Simulation summary

1. the aqueous cleavage of the Si-N bond of Si(OH)F2-NHSiH3 (a cluster model of silicon nitride) by two HF, 3 further explicit waters, etchant at 1 mol/L, its parts already together, associative path: PBE0-D3(BJ)/SMD//B3LYP-D4 (remark: this method missed its lab check; no saddle was found, so a constrained structure stands in for it) free energy of the third transition state (Si-N bond breaking) with respect to the isolated reactants at 25 °C 0.4 kJ/mol